According to r²SCAN, triclinic Li<sub>8</sub>Rh<sub>4</sub>O<sub>11</sub> (space group P1) has a formation energy per atom of -1.54 eV atom⁻¹.
At the r²SCAN level, YPd2Au5 (space group Pbam) shows a formation energy per atom of -0.46 eV atom⁻¹.
According to r²SCAN, monoclinic Li<sub>2</sub>ZrSnSe<sub>4</sub> (space group P2/m) has a formation energy per atom of -1.22 eV atom⁻¹.
At the r²SCAN level, rhombohedral MgTi<sub>2</sub>C (space group R-3m) shows a formation energy per atom of -0.55 eV atom⁻¹.
According to r²SCAN, cubic HfCuAgZn (space group F-43m) has a formation energy per atom of -0.07 eV atom⁻¹.
According to r²SCAN, monoclinic MnRuIr<sub>3</sub> (space group C2/m) has a formation energy per atom of -0.16 eV atom⁻¹.
At the r²SCAN level, tetragonal Mn<sub>2</sub>NiAl<sub>3</sub> (space group P4/mmm) shows a formation energy per atom of -0.43 eV atom⁻¹.
According to r²SCAN, YFeAl3 (space group Pnma) has a formation energy per atom of -0.38 eV atom⁻¹.
According to r2SCAN+rVV10, monoclinic Rb<sub>6</sub>H<sub>5</sub>I (space group C2/m) has a formation energy per atom of -0.47 eV atom⁻¹.
At the r²SCAN level, Pd5Ga3 (space group Cmmm) shows a formation energy per atom of -0.62 eV atom⁻¹.
According to r2SCAN+rVV10, monoclinic Gd<sub>4</sub>OsBr<sub>4</sub> (space group C2/c) has a formation energy per atom of -1.42 eV atom⁻¹.
At the r2SCAN+U+rVV10 level, orthorhombic LiAgCuBr<sub>4</sub> (space group Imma) shows a formation energy per atom of -0.77 eV atom⁻¹.
At the r2SCAN+rVV10 level, triclinic C<sub>8</sub>H<sub>4</sub>O<sub>8</sub>Pb<sub>2</sub> (space group P-1) shows a formation energy per atom of -0.83 eV atom⁻¹.
At the r²SCAN level, hexagonal V<sub>4</sub>AlC<sub>2</sub>As (space group P-6m2) shows a formation energy per atom of -0.58 eV atom⁻¹.
According to r²SCAN, rhombohedral LaMg<sub>2</sub>Ag<sub>2</sub>Sn<sub>2</sub> (space group R-3m) has a formation energy per atom of -0.44 eV atom⁻¹.
According to r²SCAN, RhPt9Sn2 (space group P4/mmm) has a formation energy per atom of -0.22 eV atom⁻¹.
At the r2SCAN+U level, orthorhombic Li<sub>4</sub>AgCrCl<sub>8</sub> (space group Cmmm) shows a formation energy per atom of -1.66 eV atom⁻¹.
At the r²SCAN level, rhombohedral Y<sub>3</sub>ZrNi<sub>8</sub> (space group R3m) shows a formation energy per atom of -0.36 eV atom⁻¹.
According to r²SCAN, monoclinic Ca<sub>2</sub>MgRh<sub>2</sub>In<sub>3</sub> (space group Cm) has a formation energy per atom of -0.58 eV atom⁻¹.
At the r2SCAN+rVV10 level, rhombohedral VSe<sub>2</sub> (space group R3m) shows a formation energy per atom of -0.85 eV atom⁻¹.
At the r2SCAN+U level, ScCrV2O6 (space group P1) shows a formation energy per atom of -2.81 eV atom⁻¹.
At the r2SCAN+U level, tetragonal SrCrO<sub>3</sub> (space group P4/mbm) shows a formation energy per atom of -2.63 eV atom⁻¹.
At the r²SCAN level, LaInGa2 (space group P4/mmm) shows a formation energy per atom of -0.50 eV atom⁻¹.
According to r²SCAN, tetragonal Np<sub>2</sub>Rh<sub>2</sub>In (space group P4/mbm) has a formation energy per atom of -0.69 eV atom⁻¹.
According to r²SCAN, monoclinic Hf<sub>2</sub>Ta<sub>3</sub>Si<sub>4</sub> (space group P2<sub>1</sub>/c) has a formation energy per atom of -0.80 eV atom⁻¹.
According to r²SCAN, monoclinic La<sub>2</sub>HgO<sub>4</sub> (space group C2/m) has a formation energy per atom of -2.82 eV atom⁻¹.
According to r2SCAN+rVV10, triclinic CdFeCl<sub>14</sub> (space group P1) has a formation energy per atom of -0.58 eV atom⁻¹.
At the r²SCAN level, RhCu2Al3 (space group P-3m1) shows a formation energy per atom of -0.56 eV atom⁻¹.
At the r²SCAN level, orthorhombic RhCuZn<sub>4</sub> (space group Cmcm) shows a formation energy per atom of -0.24 eV atom⁻¹.
At the r²SCAN level, orthorhombic NiPt<sub>3</sub>Sn (space group Pnma) shows a formation energy per atom of -0.29 eV atom⁻¹.
At the r²SCAN level, ScZr2C2 (space group Immm) shows a formation energy per atom of -0.77 eV atom⁻¹.
At the r²SCAN level, orthorhombic La<sub>2</sub>Cu<sub>2</sub>Ga (space group Cmmm) shows a formation energy per atom of -0.35 eV atom⁻¹.